First-principles data

N(CH3)3 adsorbed on Al-terminated D023-ZrAl3(110)
functional: r²SCAN+rVV10//rev-vdW-DF2
remark: the same calculation in rev-vdW-DF2 missed its lab check on binding energies
harmonic free energy of adsorption at 10 Pa (200 °C): 0.02 eV
harmonic free energy of adsorption at 10 Pa (300 °C): 0.27 eV
harmonic free energy of adsorption at 10 Pa (400 °C): 0.52 eV

initially unpassivated NiAl(110) with oxygen adsorbed to an areal density of 8.7 atoms/nm², removal of one surface atom as NiO(g), 0.92 nm² supercell
functional: RPBE//r²SCAN+rVV10
remark: not checked against measurements; a rebuilt layer, which a real surface needn't reach; an upper bound
removal energy (at the easiest site found, with any ligands taken from the surface): 7.59 eV

CH3CH(CH3)OH adsorbed on (0001)-oriented ruthenium after prior adsorption of 1.9 C₅H₅ groups per nm², supercell area of 1.59 nm²
functional: rev-vdW-DF2
remark: this method missed its lab check on clean surfaces
adsorption energy (negative if bound): -0.71 eV

amorphous In-Zn oxide (In:Zn = 2:1), O atom (bonded to 2 In and 2 Zn; 3.68 Å from the defect) at an O vacancy (charge +2; the missing O was bonded to 3 In and 1 Zn; nearest metals Zn at 2.0 Å, In at 2.4 Å, In at 2.5 Å, In at 2.6 Å and In at 3.3 Å)
functional: r2SCAN meta-GGA
remark: not checked against measurements; a learned potential made the glass; without the cell's charged background, about 0.2 eV higher per unit of positive charge; with the core hole its sign may differ
initial-state O 1s binding-energy shift (relative to its element's mean in the defect-free film): 0.08 eV
initial-state O 1s binding-energy shift (relative to the same atom without the defect): -0.19 eV

aqueous Si(SiH3)3–Br + F⁻ reaction (Si–Br scission, cluster model of Si after halogen etching), associative attack at 1 molar etchant, with 4 more water molecules included explicitly
functional: r²SCAN-D4/SMD//B3LYP-D4
remark: this method missed its lab check; no saddle was found, so a constrained structure stands in for it
Gibbs energy of the first transition state relative to the separated reactants (Si-F forms, 25 °C): 25.7 kJ/mol
Gibbs energy of the second transition state relative to the separated reactants (Si-Br breaks, 25 °C): -30.6 kJ/mol

non-crystalline In-Ga oxide of metal composition In:Ga = 1:1, O atom (neighbours Ga at 1.84 Å (which has 4 O), Ga at 1.86 Å (4 O), In at 2.16 Å (5 O); 3.61 Å from the defect) at an O vacancy (charge +2; the missing O was bonded to 1 In and 2 Ga; nearest metals Ga at 1.8 Å, In at 1.9 Å, Ga at 2.9 Å, Ga at 3.2 Å and In at 3.7 Å)
functional: r²SCAN with half a core hole
remark: such values missed their lab check; a learned potential made the glass
shift of the onset of the O K-edge absorption (relative to the same atom without the defect): 0.78 eV
shift of the centroid of the O K-edge absorption (relative to the same atom without the defect): -0.07 eV

zincblende BAs, vacancy–hydrogen complex (V_B–H_i), defect charge -2, pseudo-C_3v configuration
functional: RPBE at r²SCAN's lattice
remark: the structure may be metastable in r2SCAN; may depend on the cell's size and k-points
bond length H-As (at the defect): 1.532 Å

α-cristobalite SiO2(101) with 2.4 OSiMe3 and 2.4 OH per nm², C atom (in C10H10Ni; bonded to H and 2 C, and to C of the surface) of reacted NiCp2 (turned into C11H13Ni (with CH3 from the slab, on Si)), coverage 0.61 per nm²
functional: HSE06 ΔSCF on r²SCAN+rVV10 geometries
remark: not checked against measurements; one of several forms of this termination; other products may be lower
core-level C 1s binding-energy shift (relative to C bonded to 4 H in gaseous CH4): -1.27 eV

GaN, rhenium substitutional on gallium (Re_Ga), charge state +2, 2 unpaired electrons, free-carrier scattering neglected, defect concentration 1 × 10²⁰ cm⁻³, directionally averaged
functional: HSE06 (partly with r²SCAN force constants) + T-matrix and Boltzmann transport
remark: the same calculation in r2SCAN missed its lab check on dopants that give free carriers; the defect's scattering is probably a little low; leaves out scattering by the defect's spin or reorientation; from a small supercell, whose images affect the defect strongly
reduction of the lattice thermal conductivity at 300 K: 62 %
added thermal resistivity at 300 K: 6.8 m K/kW

the fourth transition state in the aqueous cleavage of the Si-N bond of Si(OSiH3)(NH2)2-NHSiH3 (a cluster model of silicon oxynitride) by HF with H3PO4, 3 further explicit waters, etchant at 1 mol/L, its parts already together, associative path; at this point: 2 H transfers
functional: B3LYP-D4/C-PCM
Si-N distance (bond to the leaving group): 1.848 Å
magnitude of the imaginary frequency: 636 cm-1

non-crystalline La2Si2O7, one N2 molecule, most favorable site in one cell, center to nearest glass atom 2.74 Å before insertion, shortest contact after insertion 2.70 Å for N–O
functional: rev-vdW-DF2 on r²SCAN+rVV10 geometries
remark: not checked against measurements; a learned potential made the glass
solution energy (from the free gas, negative if bound): -0.13 eV

MgO [Fm-3m], Os on Mg's site, net spin 2 μB at charge +2 and 1 μB at charge +1
functional: HSE06 hybrid DFT
remark: such energies were too low in their lab check
vertical emission energy if radiative (electron capture at charge +2): 2.86 eV
vertical photoionization energy (electron release from charge +1): 5.19 eV
vertical emission energy if radiative (hole capture at charge +1): 1.35 eV
vertical photoionization energy (hole release from charge +2): 3.68 eV

aqueous Si–N cleavage of the Si(NHSiH3)2(NH2)-NH2 cluster model of SiN_x with water as the reactant and H3PO4 as the promoter, associative attack at 1 molar etchant, with 3 more water molecules included explicitly
functional: LC-ωPBE-D3(BJ)/SMD//B3LYP-D4
remark: this method missed its lab check; the change with temperature is unreliable; another of the molecules may react from a side branch more easily; ωB97M-V's Si-N barriers are far below those from measured etch rates
log10 of the Eyring rate per bond in s⁻¹ (80 °C, 1 mol/L of etchant): 5.3
log10 of the Eyring rate per bond in s⁻¹ (160 °C, 1 mol/L of etchant): 6.6

amorphous multicomponent oxide with In, Ga and Zn cations in a mole ratio of 1:1:4, O atom (bonded to 2 In and 2 Zn; 3.03 Å from the defect) at interstitial H (charge -1; as a hydroxyl; nearest metals Zn at 2.4 Å, Ga at 2.6 Å, Zn at 2.6 Å, Ga at 2.7 Å and Zn at 2.8 Å)
functional: r2SCAN meta-GGA
remark: not checked against measurements; a learned potential made the glass; the structure isn't a minimum in HSE06; it may ionize in a larger cell; metals trap two of the electrons, and in HSE06 such forms are almost never as stable as charge +1; includes a lasting rearrangement of the glass; without the cell's charged background, about 0.2 eV higher per unit of positive charge; with the core hole its sign may differ
initial-state O 1s binding-energy shift (relative to its element's mean in the defect-free film): -0.02 eV
initial-state O 1s binding-energy shift (relative to the same atom without the defect): -0.13 eV

otherwise H-passivated Ge(001)-2×1 surface, reaction BCl3(g) → BCl2* + Cl* (dissociative adsorption) at the two atoms of one dimer (bare Ge and bare Ge), 2.56 nm² supercell
functional: r²SCAN+rVV10
remark: not checked against measurements
adsorption energy before reaction (negative if bound): -0.74 eV
reaction energy (from the separated reactants to the product): -1.61 eV

wurtzite AlN [P63mc], Sc on Al's site next to a vacancy of Al, net spin 2 μB at charge +1 and 3 μB at charge 0, in a metastable form at charge 0
functional: DD-r²SCAN
remark: the spin is unsure; may be a broken-symmetry spin state; the pair isn't bound at some charges; such values missed their lab check
emission width at 0 K (hole capture at charge 0): 0.49 eV